When monoclinic Li₄MnZr₂Br₁₂ in C2/m, No. 12 is calculated with a learned potential, quasi-harmonic to first order, on a structure that the potential relaxed and DFT didn't, the direction-averaged linear CTE at room temperature (MLIP) is 32.5 10⁻⁶/K, the Grüneisen parameter γ at room temperature (MLIP) is 1.16 and the thermal pressure coefficient at room temperature from a machine-learning potential is 1.78 MPa/K.
We ran a learned potential, quasi-harmonic to first order, on a structure that the potential relaxed and DFT didn't on orthorhombic Y₂Os₃Al₉ in Cmcm, No. 63 and found that its direction-averaged linear CTE at room temperature (MLIP) is 8.4 10⁻⁶/K, its average linear CTE (300–1000 K, MLIP) is 9.1 10⁻⁶/K, its Grüneisen parameter γ at room temperature (MLIP) is 1.48, its thermal pressure coefficient at room temperature from a machine-learning potential is 3.27 MPa/K, its linear thermal expansion coefficient along the a axis at room temperature from a machine-learning potential is 9.2 10⁻⁶/K and its b-axis CTE at room temperature (ML potential) is 12.4 10⁻⁶/K.
When Na2Sr2PbO5 in P-1 is calculated with a learned potential, quasi-harmonic to first order, on a structure that the potential relaxed and DFT didn't, the direction-averaged linear CTE at room temperature (MLIP) is 11.7 10⁻⁶/K, the average linear CTE (300–1000 K, MLIP) is 12.9 10⁻⁶/K, the Grüneisen parameter γ at room temperature (MLIP) is 1.06 and the thermal pressure coefficient at room temperature from a machine-learning potential is 2.51 MPa/K.
We ran PET-OMat, quasi-harmonic to first order (on a structure that the potential relaxed and DFT didn't) on cubic K₂LiVF₆ in Fm-3m, No. 225 and found that its direction-averaged linear CTE at room temperature (MLIP) is 42.1 10⁻⁶/K, its Grüneisen parameter γ at room temperature (MLIP) is 1.96, its linear thermal expansion coefficient along the a axis at room temperature from a machine-learning potential is 42.1 10⁻⁶/K, its b-axis CTE at room temperature (ML potential) is 42.1 10⁻⁶/K and its αc (300 K, MLIP) is 42.1 10⁻⁶/K.
When hexagonal Zr₅BeBi₃ in P6₃/mcm, No. 193 is calculated with a learned potential, quasi-harmonic to first order, on a structure that the potential relaxed and DFT didn't, the direction-averaged linear CTE at room temperature (MLIP) is 9.5 10⁻⁶/K, the average linear CTE (300–1000 K, MLIP) is 9.9 10⁻⁶/K, the Grüneisen parameter γ at room temperature (MLIP) is 1.78, the thermal pressure coefficient at room temperature from a machine-learning potential is 3.25 MPa/K, the linear thermal expansion coefficient along the a axis at room temperature from a machine-learning potential is 8.9 10⁻⁶/K and the b-axis CTE at room temperature (ML potential) is 8.9 10⁻⁶/K.
When monoclinic Tm₂Cd₄Zn₃ in C2/m, No. 12 is calculated with a learned potential, quasi-harmonic to first order, on a structure that the potential relaxed and DFT didn't, the direction-averaged linear CTE at room temperature (MLIP) is 18.9 10⁻⁶/K, the Grüneisen parameter γ at room temperature (MLIP) is 1.96 and the thermal pressure coefficient at room temperature from a machine-learning potential is 3.99 MPa/K.
We ran a learned potential, quasi-harmonic to first order, on a structure that the potential relaxed and DFT didn't on tetragonal Mg₂Ir₅ZnB₂ in P4/mbm, No. 127 and found that its direction-averaged linear CTE at room temperature (MLIP) is 8.3 10⁻⁶/K, its average linear CTE (300–1000 K, MLIP) is 9.0 10⁻⁶/K, its Grüneisen parameter γ at room temperature (MLIP) is 1.95, its thermal pressure coefficient at room temperature from a machine-learning potential is 5.49 MPa/K, its linear thermal expansion coefficient along the a axis at room temperature from a machine-learning potential is 8.7 10⁻⁶/K and its b-axis CTE at room temperature (ML potential) is 8.7 10⁻⁶/K.
We ran a learned potential, quasi-harmonic to first order, on a structure that the potential relaxed and DFT didn't on cubic Ho₂TcIn in Fm-3m, No. 225 and found that its direction-averaged linear CTE at room temperature (MLIP) is 10.0 10⁻⁶/K, its average linear CTE (300–1000 K, MLIP) is 10.2 10⁻⁶/K, its Grüneisen parameter γ at room temperature (MLIP) is 1.51, its thermal pressure coefficient at room temperature from a machine-learning potential is 2.75 MPa/K, its linear thermal expansion coefficient along the a axis at room temperature from a machine-learning potential is 10.0 10⁻⁶/K and its b-axis CTE at room temperature (ML potential) is 10.0 10⁻⁶/K.